Calculated properties

MoBr4 on the Si-terminated tetragonal MoSi2(112) surface at an initial I coverage of 5.6 atoms/nm², A = 1.24 nm²; rev-vdW-DF2 (remark: the surface itself rearranges; the layer rearranges into a higher form than its reference, and a lower one may exist; the search may have missed a lower arrangement of the layer); shortest adsorbate-to-substrate Mo–Si bond distance: 2.44 angstrom; shortest adsorbate-surface Mo-Mo bond length: 3.31 angstrom; shortest adsorbate-to-substrate Br–Si bond distance: 2.46 angstrom; largest Mo-Br bond length inside the adsorbate: 2.65 angstrom
MoCl2/Mo3Si(110) (Si-terminated, Si precoverage 17.7 nm⁻²), A = 1.35 nm²; rev-vdW-DF2 (remark: the surface itself rearranges; an adsorbed state may be short-lived; the search may have missed a lower arrangement of the layer); shortest adsorbate-to-substrate Mo–Si bond distance: 2.42 angstrom; shortest adsorbate-surface Mo-Mo bond length: 3.33 angstrom; shortest adsorbate-to-substrate Cl–Si bond distance: 2.23 angstrom; largest Mo-Cl bond length inside the adsorbate: 2.69 angstrom
Mo(cyclo[CCHCHCHCH]) adsorbed on Si-terminated Mo5Si3(110); rev-vdW-DF2; shortest adsorbate-to-substrate Mo–Si bond distance: 2.42 angstrom; shortest adsorbate-surface Mo-Mo bond length: 2.59 angstrom; shortest adsorbate-to-substrate C–Mo bond distance: 2.24 angstrom; largest Mo-C bond length inside the adsorbate: 2.37 angstrom; longest C–C bond in the adsorbed species: 1.47 angstrom